Computed values

Formula & Symmetry & System & lab value & Method & Remark & Result \\
\hline
zhangpeishanite (BaFCl) & - & (100) slab, film 8.7 angstroms in thickness & - & r2SCAN meta-GGA & - & electron affinity 0.7 eV \\
NbTaHf2N2 & P4mm, no. 99 & - & - & MACE-MPA-0 (machine-learned potential) & - & energy of mixing from HfNbN and HfTaN in the P4/nmm structure 2.932 meV/atom \\
SnPd4Ca2Si3 & P-4m2, no. 115 & substitutional germanium on the silicon site (5-fold site), site fraction 1/12 & - & PET-OMAD-S (machine-learned potential) & - & substitution energy 0.2 eV \\
AgPdS4 & P2/c, no. 13 & - & - & r2SCAN meta-GGA & - & lattice constant a 7.901 Å; lattice constant b 4.054 Å; lattice constant c 8.608 Å; density 4.748 g/cm³; mean distance to the nearest neighbour 2.179 Å; β of the conventional cell 119.6 ° \\
RhIr3(0001) surface & P6_3/mmc, no. 194 & film 4.4 angstroms in thickness & - & GGA-PBEsol & - & computed band gap 0.0 eV \\
CuRh8(110) surface & I4/mmm, no. 139 & film 16.9 angstroms in thickness & - & SevenNet-l3i5 (machine-learned potential) & - & surface energy 2.0 J/m² \\
half-Heusler BiPtYb & - & substitutional palladium on the platinum site, site fraction 1/16 & - & SOGGA11 & doubtful: it includes the strain energy of another functional's geometry & substitution energy 0.1 eV \\
NaK3Cs2I6 & Cm, no. 8 & - & - & HSE06 hybrid DFT & - & computed band gap 4.7 eV \\
W2V & I4/mmm, no. 139 & - & - & vdW-DF-cx & doubtful: it includes the strain energy of another functional's geometry & energy of formation -0.1 eV per atom \\
Li3SbNi2O6(010) surface & C2/m, no. 12 & film 13.4 angstroms in thickness & - & HSE06 hybrid DFT & - & net moment 0.3 μB per atom \\
Ga3Ba4Ge & Pmm2, no. 25 & neutral germanium-on-gallium antisite (site 2 of 3), supercell size: 32 atoms, reference: pure elements & - & r2SCAN meta-GGA & - & defect formation energy -0.5 eV \\
Ga2Ca3Ge2(100) surface & Immm, no. 71 & film 10.1 angstroms in thickness & - & HSEsol & - & computed band gap 0.0 eV \\
Sc4AgCu2Ga & R-3m & (10-10) surface, 4.0 Å film & - & r2SCAN meta-GGA & - & surface energy 1.5 J/m² \\
Mn2GeBr6 & C2/m & Cu substituting for Mn, 1 in 8 & - & revM06 & doubtful & largest spin moment on one atom 4.609 μB \\
AuFeLa3(010) surface & C2/m, no. 12 & film 7.7 angstroms in thickness & - & HISS & doubtful & work function 2.6 eV \\
FeCo(110) surface & Pm-3m, no. 221 & film 9.9 angstroms in thickness & - & r2SCAN meta-GGA & - & work function 4.9 eV \\
Ti3Zr3Ge2P & P-62m, no. 189 & - & - & HSE06 hybrid DFT & - & density of states within about 0.4 eV of the Fermi level 0.284 states/eV per atom \\
ZnMg5 & P4/mmm, no. 123 & - & - & GGA-PBEsol & - & density of states within about 0.2 eV of the Fermi level 0.420 states/eV per atom \\
chalcopyrite AlAgS2 & - & substitutional hafnium on the silver site, site fraction 1/8 & undoped AlAgS2 (chalcopyrite, I-42d): band gap 3.13 eV & optB86b-vdW & doubtful: the moment doesn't fit the electron count, so bands are partly filled on this k-mesh & computed widest gap near the Fermi level 1.715 eV; computed gap between filled and empty levels 0.000 eV \\
K2N2F(010) surface & C2/m, no. 12 & film 7.6 angstroms in thickness & - & GGA-PBEsol & - & density of states within about 0.2 eV of the Fermi level 0.593 states/eV per atom \\
PuIr2 & Fd-3m & Hf substituting for Pu, 1 in 8 & - & r2SCAN meta-GGA & - & density of states within about 0.4 eV of the Fermi level 1.342 states/eV per atom; spin polarisation near the Fermi level 56.51 %; net spin moment of the cell 33.85 μB; largest spin moment on one atom 5.030 μB \\
Mo2ZnMgN4 & P-3m1, no. 164 & neutral vacant molybdenum site, supercell size: 32 atoms, reference: pure elements & - & HSE06 hybrid DFT & doubtful: it includes the strain energy of another functional's geometry & defect formation energy 7.6 eV \\
PtS & P4_2/mmc, no. 131 & substitutional tin on the sulfur site, site fraction 1/16 & - & optB86b-vdW & doubtful: it includes the strain energy of another functional's geometry & substitution energy 2.9 eV \\
Ag3MnSe4(100) surface & I-42m, no. 121 & film 14.6 angstroms in thickness & - & GGA-PBEsol & - & net moment 0.3 μB per atom \\